Simulation summary

compound & symmetry & system & functional & remark & result & expt. \\
\hline
molybdenum silicide (Mo9Si) & I41/a & - & DFT (r2SCAN) & - & ΔE_f -0.05 eV/atom & - \\
titanium oxide (Ti6O) & P-31m & - & DFT (r2SCAN) & - & shear modulus G 70 GPa; E 181 GPa & - \\
Y4C6N2(N2)3(CN2)6 & P1 & - & r2SCAN+rVV10 & - & ΔE_f -0.52 eV/atom & - \\
iron cobalt germanide (Fe3Co4Ge) & P4/mmm & - & DFT (r2SCAN) & - & maximum on-site magnetic moment 3.15 μB; magnetization 1.99 T; magnitude of the spin polarization at the Fermi level 28 %; energy by which FM order is favored over the best competing order 191 meV per magnetic atom & - \\
silver zirconium sulfide (Ag2ZrS3) & Cmc21 & without spin polarization & r2SCAN+rVV10 & - & theoretical density 5.25 g cm⁻³; cohesive energy per atom 4.53 eV/atom & - \\
Fe2PdSb6 & P21 & double counting: fixed, bands: r2scan, kelvin: 600 & r2SCAN+DMFT at 600 K with a fixed double counting & - & proportion of states on the magnetic ions at the poorer edge of the DMFT band gap, defined as 0 if the gap is absent or set by a broad band 0.00 % & - \\
tungsten ruthenium silicide (W2RuSi3) & R-3m & - & DFT (r2SCAN) & - & theoretical density 11.61 g cm⁻³; energy relative to competing phases 240 meV/atom; cohesive energy per atom 6.18 eV/atom; density of states at the Fermi level 0.38 per eV per atom & - \\
TeSeO & P1 & - & r2SCAN+rVV10 & - & mean atomic volume 23.2 Å³ per atom & - \\
CdIn2GeAs4 & I-4 & - & r2SCAN+rVV10 & - & bulk modulus 61 GPa & - \\
manganese molybdenum germanide (Mn2MoGe) & I4/mmm & - & DFT (r2SCAN) & - & theoretical density 8.11 g cm⁻³; energy relative to competing phases 109 meV/atom; cohesive energy per atom 4.04 eV/atom; density of states at the Fermi level 0.51 per eV per atom & - \\
Cu2SiO5 & P21 & - & DFT (r2SCAN) & - & ΔE_f -1.37 eV/atom & - \\
(210) orthorhombic ZnSiN2 surface & - & - & DFT (r2SCAN) & - & surface energy per unit area 2.23 J/m² & - \\
vanadium oxide (V2O3) & Ibca & - & r2SCAN+U & - & shear modulus G 87 GPa; E 230 GPa & V2O3 (α-Al2O3 type (trigonal), R-3c): shear modulus = 81.2 GPa (single crystal, 298 K, Hill average, ultrasonic pulse) \\
Ti3TaC4 & P4/mmm & - & DFT (r2SCAN) & - & mean atomic volume 10.4 Å³ per atom & - \\
In2HfGeTe6 & P21/m & - & DFT (r2SCAN) & - & ΔE_f -0.49 eV/atom & - \\
Cu4WSe5 & P3 & - & r2SCAN+rVV10 & - & theoretical density 7.13 g cm⁻³; energy relative to competing phases 46 meV/atom; cohesive energy per atom 4.11 eV/atom; density of states at the Fermi level 0.43 per eV per atom & - \\
GeW2O6 & P21/c & - & DFT (r2SCAN) & - & theoretical density 9.42 g cm⁻³; energy relative to competing phases 81 meV/atom; cohesive energy per atom 6.09 eV/atom & - \\
Na2MgSc2Te5 & P3m1 & - & r2SCAN+rVV10 & - & net magnetization 0.00 μB/atom & - \\
SrCuC & P-1 & - & DFT (r2SCAN) & - & mean atomic volume 18.5 Å³ per atom & - \\
Ca6TiO8 & Fm-3m & no spin & DFT (r2SCAN) & - & theoretical density 3.31 g cm⁻³; cohesive energy per atom 5.94 eV/atom & - \\
scandium zirconium nitride (Sc4ZrN2) & Cmc21 & - & DFT (r2SCAN) & the magnetic order is undecided & maximum on-site magnetic moment 0.22 μB; magnetization 0.09 T; magnitude of the spin polarization at the Fermi level 15 %; energy by which FM order is favored over the best competing order 0.0 meV per magnetic atom & - \\
gadolinium nickel oxide (GdNi3O6) & C2/m & - & r2SCAN+U & - & theoretical density 6.15 g cm⁻³; energy relative to competing phases 94 meV/atom & - \\
La-Mg-Co compound La8MgCo6 & R-3 & double counting: fixed, kelvin: 600 & PBEsol+DMFT at 600 K with a fixed double counting & - & proportion of states on the magnetic ions at the poorer edge of the DMFT band gap, defined as 0 if the gap is absent or set by a broad band 0.00 % & - \\
manganese vanadium oxide (Mn2VO5) & C2/c & - & r2SCAN+U & - & maximum altermagnetic spin splitting 0.27 eV; mean altermagnetic spin-splitting energy ⟨ΔE⟩ 0.081 eV; stabilization energy of the best altermagnetic state over the best non-altermagnetic state 3.3 meV per magnetic atom & - \\